Calculated properties

1. Zr₂TiN₃ (zirconium titanium nitride) (Immm, orthorhombic): r²SCAN total magnetic moment per atom 0.00 μB/atom